Simulation summary

According to RPBE//r²SCAN+rVV10, the reaction Mg* + en(g) → Mg(en)* (en = ethylenediamine) at a top Mg atom (originally bonded to 5 Cl) on MgCl2(10-14) slab (1.56 nm² cell) (remark: not checked against measurements) has a ligand-uptake reaction energy of -0.99 eV.

According to r²SCAN+rVV10, the reaction AlCl* + F* + SiCl4(g) → AlCl2* + SiFCl3(g) at a top Al atom (originally bonded to 3 F and 3 O) on fluorinated α-Al2O3(0001) with 10.2 F/nm² (in a rebuilt form of the surface, 1.37 nm² cell) (remark: not checked against measurements; a state may be metastable; the starting site has a lower form; the surface has many rebuilt forms, and lower ones may exist) has a ligand-uptake reaction energy of -0.08 eV.

At the r²SCAN+rVV10 level, the reaction Hf* + Htfac(g) → Hf(tfac)* + H* (on O) (tfac = trifluoroacetylacetonate) at a top Hf atom (originally bonded to 5 O) on adsorbate-free amorphous HfO2 (1.19 nm² cell) (remark: not checked against measurements; one patch of a glass that a learned potential made) shows a ligand-uptake reaction energy of -3.31 eV.

According to HSE06-D3(BJ)//r²SCAN+rVV10, the reaction Si* + F* + Ga(NMe2)3(g) → Si(NMe2)* + GaF(NMe2)2(g) at a top Si atom (originally bonded to 3 O and 1 F) on amorphous SiO2 film surface carrying 4.1 fluorine atoms per nm² (1.45 nm² cell) (remark: not checked against measurements; a state may be metastable; one patch of a glass that a learned potential made) has a ligand-uptake reaction energy of -0.05 eV.

According to r²SCAN+rVV10, the reaction In(C2H5)2* + F* + Zn(C2H5)2(g) → In(C2H5)3* + ZnF(C2H5)(g) at a top In atom (originally bonded to 3 O and 3 F) on fluorinated (111)-oriented slab of bixbyite In2O3 with 3.4 × 10¹⁴ fluorine atoms per cm² (1.78 nm² cell) (remark: not checked against measurements; a state may be metastable) has a ligand-uptake reaction energy of 1.13 eV.

According to rev-vdW-DF2//r²SCAN+rVV10, the reaction AlCl2* + F* + HCl(g) → AlCl3* + HF(g) at a top Al atom (originally bonded to 5 F) on glassy AlF3 (1.39 nm² cell) (remark: not checked against measurements; a state may be metastable; one site of one small amorphous model) has a ligand-uptake reaction energy of 0.86 eV.

According to RPBE//r²SCAN+rVV10, the reaction Zr(NH3)* + NH3(g) → Zr(NH3)2* at the added Zr atom (originally bonded to 6 F) on β-phase ZrF4(100) with a single added ZrF4 unit (1.54 nm² cell) (remark: not checked against measurements) has a ligand-uptake reaction energy of -0.81 eV.

At the rev-vdW-DF2//r²SCAN+rVV10 level, the reaction Ga* + F* + Hhfac(g) → Ga(hfac)* + HF(g) at a top Ga atom (originally bonded to 3 F and 2 O) on F-terminated β-Ga2O3(010) (11.6 F/nm²) (1.37 nm² cell) (remark: not checked against measurements; a state may be metastable; the surface is metastable, as it has a lower form) shows a ligand-uptake reaction energy of -0.43 eV.